First-principles data

Calculations on H atom transfer from adsorbed SiHCl to the Si-terminated NiSi2(111) surface, leaving SiCl* with rev-vdW-DF2 yield a Si–H distance in the transition state, breaking bond of 1.93 angstrom, a magnitude of the TS imaginary frequency with the slab atoms held fixed of 695 1/cm, a transition-state net Bader charge of the adsorbate of -0.25 e and a zero-point energy correction to the forward activation energy of -0.09 eV.
Calculations on the formation of SiHI2* and H* from SiH2I2* on the Ni/Si-terminated NiSi(111) slab at an initial coverage of 2.6 Si* per nm² (lateral cell area: 1.16 nm²) with rev-vdW-DF2 (remark: DFT didn't follow the whole path) yield a Si–H distance in the transition state, breaking bond of 1.56 angstrom, a magnitude of the TS imaginary frequency with the slab atoms held fixed of 40 1/cm, a transition-state net Bader charge of the adsorbate of -0.08 e and a zero-point energy correction to the forward activation energy of -0.04 eV.
With rev-vdW-DF2, we obtain for bond scission in Si3H8* yielding SiH3SiH2SiH2* + H* on hexagonal MoSi2(10-11) terminated by Si atoms (remark: the saddle has no imaginary mode on a rigid slab; the saddle is mainly another motion than the bond's breaking) a Si–H distance in the transition state, breaking bond of 1.53 angstrom, a transition-state net Bader charge of the adsorbate of -0.01 e and a zero-point energy correction to the forward activation energy of -0.02 eV.
Calculations on the reaction SiHCl2* → SiCl2* + H* on Ru(0001) with rev-vdW-DF2 yield a Si–H distance in the transition state, breaking bond of 2.09 angstrom, a magnitude of the TS imaginary frequency with the slab atoms held fixed of 245 1/cm, a transition-state net Bader charge of the adsorbate of 0.04 e and a zero-point energy correction to the forward activation energy of -0.03 eV.
Calculations on the surface reaction SiH2Cl2(a) → SiHCl2(a) + H(a) on the Si termination of TiSi(210) (unit cell axes b < c < a) with rev-vdW-DF2 (remark: it probably has a faster way to split) yield a Si–H distance in the transition state, breaking bond of 1.85 angstrom, a magnitude of the TS imaginary frequency with the slab atoms held fixed of 165 1/cm, a transition-state net Bader charge of the adsorbate of -0.96 e and a zero-point energy correction to the forward activation energy of -0.06 eV.
With rev-vdW-DF2, we obtain for the reaction SiHOC(CH3)(CHC(CH3)(O))* → SiOC(CH3)(CHC(CH3)(O))* + H* on Co/Si-terminated CoSi(100) a Si–H distance in the transition state, breaking bond of 1.97 angstrom, a magnitude of the TS imaginary frequency with the slab atoms held fixed of 639 1/cm, a transition-state net Bader charge of the adsorbate of -0.84 e and a zero-point energy correction to the forward activation energy of -0.08 eV.
Calculations on the reaction SiHI* → SiI* + H* on Si-terminated Mo5Si3(110) with rev-vdW-DF2 yield a Si–H distance in the transition state, breaking bond of 1.86 angstrom, a magnitude of the TS imaginary frequency with the slab atoms held fixed of 169 1/cm, a transition-state net Bader charge of the adsorbate of -0.26 e and a zero-point energy correction to the forward activation energy of -0.05 eV.
With rev-vdW-DF2, we obtain for H atom transfer from adsorbed SiHI2 to the Si-terminated NbSi2(10-12) surface, leaving SiI2* a Si–H distance in the transition state, breaking bond of 2.04 angstrom, a magnitude of the TS imaginary frequency with the slab atoms held fixed of 262 1/cm, a transition-state net Bader charge of the adsorbate of -0.75 e and a zero-point energy correction to the forward activation energy of -0.06 eV.
Calculations on the elementary step Si3H8(ads) + I(ads) → SiH3SiH2SiH2(ads) + HI(ads) on the Si-terminated (110) surface of Mo3Si with rev-vdW-DF2 yield a Si–H distance in the transition state, breaking bond of 2.61 angstrom, a H-I bond length in the transition state (forming bond) of 1.68 angstrom, a magnitude of the TS imaginary frequency with the slab atoms held fixed of 52 1/cm, a transition-state net Bader charge of the adsorbate of -0.50 e and a zero-point energy correction to the forward activation energy of -0.08 eV.
With rev-vdW-DF2, we obtain for the reaction SiH4* → SiH3* + H* on Si-terminated C49-TiSi2(021) (axes a < c < b) a Si–H distance in the transition state, breaking bond of 1.80 angstrom, a magnitude of the TS imaginary frequency with the slab atoms held fixed of 162 1/cm, a transition-state net Bader charge of the adsorbate of -0.38 e and a zero-point energy correction to the forward activation energy of -0.07 eV.
Calculations on dissociation of H from adsorbed SiH2OC(CH3)(CHC(CH3)(O)), leaving SiHOC(CH3)(CHC(CH3)(O))* with H* also adsorbed, at Mo(110) with rev-vdW-DF2 yield a Si–H distance in the transition state, breaking bond of 2.00 angstrom, a magnitude of the TS imaginary frequency with the slab atoms held fixed of 571 1/cm, a transition-state net Bader charge of the adsorbate of -2.10 e and a zero-point energy correction to the forward activation energy of -0.10 eV.
With rev-vdW-DF2, we obtain for cyclo[C(CH3)(NCH3)N(CH3)SiH]* + * → cyclo[C(CH3)(NCH3)N(CH3)Si]* + H* over Ir(111) a Si–H distance in the transition state, breaking bond of 1.57 angstrom, a magnitude of the TS imaginary frequency with the slab atoms held fixed of 510 1/cm, a transition-state net Bader charge of the adsorbate of 0.56 e and a zero-point energy correction to the forward activation energy of -0.07 eV.
Calculations on *SiH2I2 → *SiHI2 + *H on t-WSi2(112) (tetragonal phase, Si-terminated) with rev-vdW-DF2 yield a Si–H distance in the transition state, breaking bond of 1.58 angstrom, a magnitude of the TS imaginary frequency with the slab atoms held fixed of 151 1/cm, a transition-state net Bader charge of the adsorbate of -0.11 e and a zero-point energy correction to the forward activation energy of -0.06 eV.
Calculations on H atom transfer from adsorbed SiH3Cl to the Si-terminated TaSi2(10-12) surface, leaving SiH2Cl* with rev-vdW-DF2 (remark: it probably has a faster way to split) yield a Si–H distance in the transition state, breaking bond of 2.02 angstrom, a magnitude of the TS imaginary frequency with the slab atoms held fixed of 447 1/cm, a transition-state net Bader charge of the adsorbate of -0.71 e and a zero-point energy correction to the forward activation energy of -0.05 eV.
Calculations on H atom transfer from adsorbed SiHF2 to the Si-terminated CoSi2(111) surface, leaving SiF2* with rev-vdW-DF2 yield a Si–H distance in the transition state, breaking bond of 2.37 angstrom, a magnitude of the TS imaginary frequency with the slab atoms held fixed of 67 1/cm, a transition-state net Bader charge of the adsorbate of -0.43 e and a zero-point energy correction to the forward activation energy of -0.05 eV.
Calculations on the reaction SiH2* → SiH* + H* on Ni(111) with rev-vdW-DF2 yield a Si–H distance in the transition state, breaking bond of 2.00 angstrom, a magnitude of the TS imaginary frequency with the slab atoms held fixed of 398 1/cm and a transition-state net Bader charge of the adsorbate of 0.49 e.
Calculations on the dissociation of adsorbed SiHCl2 into adsorbed SiCl2 and adsorbed H on the Ru/Si-terminated (110) surface of CsCl-type RuSi with rev-vdW-DF2 yield a Si–H distance in the transition state, breaking bond of 3.47 angstrom, a magnitude of the TS imaginary frequency with the slab atoms held fixed of 465 1/cm, a transition-state net Bader charge of the adsorbate of -0.03 e and a zero-point energy correction to the forward activation energy of -0.08 eV.
With rev-vdW-DF2, we obtain for the elementary step *SiH4 → *SiH3 + *H over Sc/Si-terminated ScSi(010) (lattice parameters ordered c < a < b) a Si–H distance in the transition state, breaking bond of 2.06 angstrom, a magnitude of the TS imaginary frequency with the slab atoms held fixed of 107 1/cm, a transition-state net Bader charge of the adsorbate of -1.17 e and a zero-point energy correction to the forward activation energy of -0.09 eV.
With rev-vdW-DF2, we obtain for the surface reaction SiH3CH2CHCH2* → SiH2CH2CHCH2* + H* on the Si-terminated PtSi(011) surface (axes b < a < c) (remark: the saddle has no imaginary mode on a rigid slab; the barrier may be too low, as DFT didn't follow the whole path) a Si–H distance in the transition state, breaking bond of 1.92 angstrom, a transition-state net Bader charge of the adsorbate of -0.88 e and a zero-point energy correction to the forward activation energy of -0.03 eV.
Calculations on the reaction SiH2Cl2* → SiHCl2* + H* on Si/Ti-terminated Ti5Si3(0001) with rev-vdW-DF2 (remark: the saddle has no imaginary mode on a rigid slab; the program warned about an electronic state; it probably has a faster way to split) yield a Si–H distance in the transition state, breaking bond of 2.19 angstrom, a transition-state net Bader charge of the adsorbate of -1.32 e and a zero-point energy correction to the forward activation energy of -0.06 eV.
Calculations on H transfer from adsorbed SiH2OC(CH3)(CHC(CH3)(O)) to the Si-terminated (011) surface of MnP-type RhSi (lattice constants b < a < c) to form SiHOC(CH3)(CHC(CH3)(O))* and H* with rev-vdW-DF2 yield a Si–H distance in the transition state, breaking bond of 2.03 angstrom, a magnitude of the TS imaginary frequency with the slab atoms held fixed of 323 1/cm, a transition-state net Bader charge of the adsorbate of -0.98 e and a zero-point energy correction to the forward activation energy of -0.06 eV.
Calculations on the reaction SiH2OCH(CH2N(CH3)2)(CH3)* → SiHOCH(CH2N(CH3)2)(CH3)* + H* on Cu(111) with rev-vdW-DF2 yield a Si–H distance in the transition state, breaking bond of 2.20 angstrom, a magnitude of the TS imaginary frequency with the slab atoms held fixed of 314 1/cm, a transition-state net Bader charge of the adsorbate of 0.01 e and a zero-point energy correction to the forward activation energy of -0.07 eV.
Calculations on the reaction cyclo[CH(SiH2)CHCHCHCH]* → cyclo[CH(SiH)CHCHCHCH]* + H* on Si-terminated IrSi(011) (axes b < a < c) with rev-vdW-DF2 yield a Si–H distance in the transition state, breaking bond of 1.98 angstrom, a magnitude of the TS imaginary frequency with the slab atoms held fixed of 140 1/cm, a transition-state net Bader charge of the adsorbate of -0.57 e and a zero-point energy correction to the forward activation energy of -0.04 eV.
Calculations on the reaction Si2H6* + I* → SiH3SiH2* + HI* on Si-terminated HfSi(210) (axes b < c < a) with rev-vdW-DF2 yield a Si–H distance in the transition state, breaking bond of 2.55 angstrom, a H-I bond length in the transition state (forming bond) of 1.68 angstrom, a magnitude of the TS imaginary frequency with the slab atoms held fixed of 266 1/cm, a transition-state net Bader charge of the adsorbate of -0.67 e and a zero-point energy correction to the forward activation energy of -0.09 eV.
Calculations on the reaction SiH3CH3* → SiH2CH3* + H* on Si-terminated ZrSi2(021) (axes c < a < b) with rev-vdW-DF2 (remark: DFT didn't follow the whole path) yield a Si–H distance in the transition state, breaking bond of 1.53 angstrom, a magnitude of the TS imaginary frequency with the slab atoms held fixed of 66 1/cm, a transition-state net Bader charge of the adsorbate of -0.09 e and a zero-point energy correction to the forward activation energy of -0.02 eV.
With rev-vdW-DF2, we obtain for the reaction SiH2OH* → SiHOH* + H* on W(110) a Si–H distance in the transition state, breaking bond of 2.19 angstrom, a magnitude of the TS imaginary frequency with the slab atoms held fixed of 382 1/cm and a transition-state net Bader charge of the adsorbate of -0.56 e.